Simulation summary

r2SCAN's bands fitted to HSE06's (with spin-orbit coupling) run on trigonal WSeS in P-3m1 finished: Eg used (HSE06+SOC) = 1.39 eV
r²SCAN run on ThCr2Si2-type LaCo₂Si₂(103) slab finished: surface formation energy = 1.40 J/m2
r2SCAN+rVV10 run on HgIn4Te2Se in P2/m finished: net spin moment = 0.00 Bohr magnetons per atom
r²SCAN run on orthorhombic Th₂Au₃Al₄Si₂(110) slab in Cmmm finished: work function φ = 4.09 eV